Within r²SCAN, Pt5ZnP (space group P4/mmm, tetragonal) (P = 10 GPa) is found to have a N(E) within ~0.2 eV of EF of 0.402 states/eV per atom.

RuCuAl4 (space group C2/m) (-3% uniaxial strain along [100]) was studied in PBEsol, where its N(E) within ~0.2 eV of EF equals 0.215 states/eV per atom, its energy difference ΔE with respect to the unstrained lattice equals 9.019 meV atom⁻¹ and its uniaxial tensile stress (negative in compression) equals -6.851 GPa.

Within LDA, TiAuF6 (space group Fm-3m, cubic) (lattice fixed to that of HfAuF6) is found to have a N(E) within ~0.2 eV of EF of 0.719 states/eV per atom.

Within HSE06, PdAu6Ga (space group I4/mmm, tetragonal) is found to have a N(E) within ~0.2 eV of EF of 0.247 states/eV per atom.

HfTiAg (space group P4/mmm, tetragonal) was studied in LAK, where its N(E) within ~0.2 eV of EF equals 0.380 states/eV per atom.

Within r²SCAN, A15 Mo3Ga (space group Pm-3n) is found to have a N(E) within ~0.2 eV of EF of 0.447 states/eV per atom.

LaRuC2 (space group Amm2, orthorhombic) was studied in PBEsol, where its N(E) within ~0.2 eV of EF equals 0.449 states/eV per atom, its average vF equals 3.641 10⁵ m/s and its structural energy difference relative to the Cmcm form equals 48.94 meV atom⁻¹.

Within LDA, Ba2PtFeZn6 (space group Fm-3m, cubic) is found to have a N(E) within ~0.2 eV of EF of 0.521 states/eV per atom.

Within r2SCAN+rVV10, IrRu4Ni3 (space group P2/m, monoclinic) is found to have a N(E) within ~0.2 eV of EF of 1.185 states/eV per atom.

Within PBEsol, ordered RuIn0.2Al0.8 (space group P4/mmm, tetragonal) is found to have a N(E) within ~0.2 eV of EF of 0.859 states/eV per atom, a Voigt–Reuss–Hill shear modulus of 104.9 GPa, a polycrystalline Young's modulus (Hill) of 270.1 GPa, a C11 of 316.7 GPa, a C12 of 154.2 GPa and a C13 of 162.5 GPa.

AuAsSe (space group P21/m, monoclinic) (P = 6 GPa) was studied in HSE06 (remark: doubtful), where its N(E) within ~0.2 eV of EF equals 0.278 states/eV per atom.

GaBSi4As2 (space group I-4, tetragonal) was studied in PBEsol, where its N(E) within ~0.2 eV of EF equals 0.041 states/eV per atom.